First-principles data

DFT (PBEsol) predicts that Hf0.5Zr0.5O2, tetragonal, S.G. P42/nmc, 18.8% of cation sites occupied by Sn (no applied stress, one SQS realization with cell contents Hf13Zr13Sn6O64) (remark: not checked against measurements; the atoms moved further after the cell was relaxed, which leaves some stress) has a shortest cell edge in the pseudocubic setting of 5.062 angstrom, a median of the three pseudocubic lattice parameters of 5.075 angstrom and a pseudocubic long-axis length of 5.248 angstrom.